Computed values

r²SCAN+rVV10 run on otherwise H-terminated 4H-SiC(0001̄), reaction H(g) + SiH3* → SiH2* + H2(g) (abstraction by a radical) at a surface C atom, H* on a neighboring C, 0.98 nm² periodic cell finished: post-step minus pre-step surface dipole moment per cell (outward positive, any released gas excluded) = -0.02 e Å
HSE06 on r²SCAN geometries run on glassy InGaZnO₄, Ga atom (bonded to 4 O; 2.52 Å from the defect) at interstitial H (charge -1; as a hydroxyl; nearest metals Ga at 2.3 Å, Ga at 2.5 Å, Zn at 2.8 Å, In at 2.9 Å and In at 3.0 Å) (remark: such values missed their lab check; a learned potential made the glass; it may ionize in a larger cell; metals trap two of the electrons, and in HSE06 such forms are almost never as stable as charge +1; includes a lasting rearrangement of the glass) finished: C_Q (e²qQ/h) of ⁷¹Ga = 14.5 MHz
CCSD(T)//ωB97X-D3(BJ) run on gaseous RhMeCl, name: chloro(methyl)rhodium (remark: not checked against measurements) finished: VIE = 8.84 eV, adiabatic IE = 8.71 eV, EA_v = 1.71 eV, electron affinity (adiabatic) = 2.18 eV, vertical photodetachment energy of the anion = 2.80 eV
RPBE-D3//r²SCAN+rVV10 run on atomic F adsorbed on α-cristobalite SiO2(101) with 2.4 OSiMe3 and 2.4 OH per nm², coverage 0.61 per nm² (remark: not checked against measurements; distant slab atoms move, so it may depend on the cell's size; one of several forms of this termination; at best metastable, as a reacted form is lower in r2SCAN+rVV10) finished: electronic adsorption energy ΔE_ads, exothermic negative = -1.28 eV, adsorption energy per half F₂ molecule consumed, free F₂ as reference = -0.30 eV
r2SCAN run on sulfur impurity at the (112̄3)[11̄00] symmetric tilt boundary in hexagonal close-packed ruthenium, substitutional at a Ru site 0.6 Å from the GB plane, one solute per 0.83 nm² (remark: this method missed its lab check) finished: segregation energy from substitutional solution in bulk ruthenium (negative when the solute is bound) = -2.15 eV
RPBE//rev-vdW-DF2 run on reaction Al(acac)(CH3)2* → Al(CH3)2* + acac* on Mo(111), acac: acetylacetonate (remark: this method puts whole depositions too far uphill) finished: energy change of the surface reaction, each species adsorbed on its own = -0.31 eV
transition-state theory with Eckart tunneling on PBE0-D3(BJ)//ωB97X-D3(BJ) run on addition WO₂Cl₂(g) + H₂O(g) → WO(OH)₂Cl₂(g) (remark: not checked against measurements; may be far slower at low pressure) finished: decadic logarithm of the reaction rate constant in cm³ per molecule per second at 100 °C in the high-pressure limit = -19.2, decadic logarithm of the reaction rate constant in cm³ per molecule per second at 200 °C in the high-pressure limit = -18.2, decadic logarithm of the reaction rate constant in cm³ per molecule per second at 300 °C in the high-pressure limit = -17.4, decadic logarithm of the reaction rate constant in cm³ per molecule per second at 400 °C in the high-pressure limit = -16.8
BEEF-vdW on rev-vdW-DF2 geometries run on bare monoclinic HfO₂(1̄11) substrate, ordered monolayer of the carboxylic acid C12H24O3 (R-COOH → RCOO* + H*, R = 11-hydroxyundecyl, H* on a surface anion), 2.29 molecules/nm², 1 per cell (remark: not checked against measurements) finished: monolayer formation energy per molecule from the uncoated substrate and the vapor (negative values favorable) = -2.85 eV
HSE06 on r²SCAN geometries run on C (carbon) (space group Fd3̄m, cubic), hexagonal stacking band of 4 layers on (111), for the two interfaces together (remark: not checked against measurements) finished: planar fault energy = 671 mJ/m²
optB88-vdW//PBE0-D3(BJ) run on gas-phase reaction cyclo[C(CH2CH3)(SiH3)CHCHCHCH] → cyclo[CH(CH2CH3)CHCHCHCH] + SiH2 (remark: not checked against measurements) finished: molar reaction enthalpy at 298 K = 242.8 kJ/mol
r2SCAN run on RhAl (rhodium aluminide) (space group Pm3̄m, cubic), freestanding nanowire (growth direction [111], diameter 1.33 nm), periodic Al₂₇Rh₂₇ cell of 54 atoms, current parallel to the wire, at 300 K (remark: not checked against measurements) finished: conductance in the ballistic limit (Fermi energy shifted by -0.2 eV) = 5.32 G₀, conductance in the ballistic limit (Fermi energy shifted by -0.1 eV) = 5.05 G₀, conductance in the ballistic limit (Fermi energy shifted by +0.1 eV) = 7.20 G₀, conductance in the ballistic limit (Fermi energy shifted by +0.2 eV) = 5.07 G₀
scalar-relativistic r²SCAN run on pair of neutral Si and P atoms in vacuum, lowest-lying state found, rV(r)/(Z_1Z_2) in atomic units (remark: not checked against measurements) finished: screening function φ(0.125 Å) = 0.441, screening function φ(0.15 Å) = 0.388, screening function φ(0.2 Å) = 0.302, screening function φ(0.25 Å) = 0.237, screening function φ(0.3 Å) = 0.191, screening function φ(0.35 Å) = 0.159